DFT results

formula & space group & case & functional & remark & result \\
\hline
reaction in which Br$_2$ in water oxidizes the silicon–germanium bond of the SiGe model cluster SiH$_2$(GeH$_3$)-GeH$_3$ & - & oxidation by a one-step mechanism, 1 mol dm⁻³ etchant, 3 explicit water molecules added & ωB97M-V/SMD//B3LYP-D4 & this method missed its lab check & free energy of the pre-reaction complex with respect to the isolated reactants at 25 °C 43.8 kJ mol⁻¹; Gibbs energy of the transition state relative to the separated reactants (Si-O forms, Ge-Br forms, Si-Ge breaks, Br-Br breaks and H transfer, 25 °C) 105.7 kJ/mol; G(product complex) − G(separated reactants) at 25 °C -243.3 kJ mol⁻¹ \\
clean W(110) & - & reaction F* + H* → HF (ligand's removal by adsorbed hydrogen; following HF → F* + H*), 1.13 nm² surface cell & transition-state theory on r²SCAN+rVV10 & not checked against measurements; the products lie above the transition state & log₁₀ of the first-order rate constant for barrier crossing at 100 °C, in s⁻¹ -11.2; log₁₀ of the first-order rate constant for barrier crossing at 200 °C, in s⁻¹ -6.0; log₁₀ of the first-order rate constant for barrier crossing at 300 °C, in s⁻¹ -2.6; log₁₀ of the first-order rate constant for barrier crossing at 400 °C, in s⁻¹ -0.2 \\
clean Ir(111) & - & C atom (bonded to 2 H and 2 C; one of 5 alike) of intact adsorbed (1,5-cyclooctadiene)(ethylcyclopentadienyl)iridium, surface coverage 0.63 nm⁻² & r²SCAN on r²SCAN+rVV10 geometries & partly dissociated, with a bond stretched by over 18% & ground-state partial charge on C from Bader analysis 0.02 e; final-state partial charge on C from Bader analysis, including the charge of the core hole -1.07 e; change in adsorbate Bader electron population from the ground state to the core-hole state (overestimates electron transfer) 0.64; initial-state C 1s CLS range over like atoms (max − min) 0.26 eV \\
hydroxylated anatase TiO2(001), with 4.7 terminal OH per nm² & - & N atom (in C5H9N2, which has no bond to the surface; bonded to 3 C; one of 2 alike) of reacted 1,3-dimethylimidazol-2-ylidene (turned into C5H9N2 (with H from the slab, with no bond to the surface)), coverage 0.78 per nm² & r²SCAN on r²SCAN+rVV10 geometries & the real surface's full reconstruction is left out; other products may be lower & ground-state partial charge on N from Bader analysis -1.31 e; final-state partial charge on N from Bader analysis, including the charge of the core hole -1.19 e; change in adsorbate Bader electron population from the ground state to the core-hole state (overestimates electron transfer) 0.09; initial-state N 1s CLS range over like atoms (max − min) 0.06 eV \\
reaction ZrCpCl3* → ZrCl3* + (Cp)* on Al-terminated D023-ZrAl3(110) & - & - & rev-vdW-DF2 & this method puts whole depositions too far uphill & energy change of the surface reaction, each species adsorbed on its own 0.48 eV \\
product-side complex along the gas-phase abstraction path from WOCl$_4$ + GeH$_3$ to WOCl$_3$ + GeH$_3$Cl & - & doublet state & r²SCAN-D4//ωB97X-D3(BJ) & not checked against measurements; strong spin-orbit coupling is left out & ΔH(298 K) relative to separated reactants -139.3 kJ mol⁻¹ \\
α-alumina & R-3c, rhombohedral & native Al interstitial, total spin moment of 0 μB in the -1 charge state and 1 μB in the -2 charge state, with a metastable structure in the -1 charge state & DD-r²SCAN & a lower electronic state was found; such values missed their lab check & Franck–Condon relaxation energy in charge state -1 after a vertical transition from charge state -2 2.06 eV; dimensionless Huang–Rhys coupling constant S for the defect relaxing in charge state -1 from its charge -2 geometry 43; energy of the effective phonon mode at charge -1, 1D configuration coordinate for the -1/-2 transition 42 meV; energy of the effective phonon mode at charge -2, 1D configuration coordinate for the -1/-2 transition 52 meV; emission FWHM at 0 K for hole capture in charge state -2 0.64 eV \\
supported Sb_3 cluster on bare RuAl(110) & - & most stable structure that is 3D or stands on the surface & PBEsol & - & minimum intra-cluster Sb-Sb bond length 2.75 Å; shortest adsorbate–Ru(surface) distance 2.53 Å; overall charge state of the cluster from Bader charge analysis 0.14 e; net Hirshfeld spin moment of the cluster 0.0 Bohr magnetons; adhesion energy relative to the free cluster frozen in its supported geometry (positive = bound) 5.51 eV \\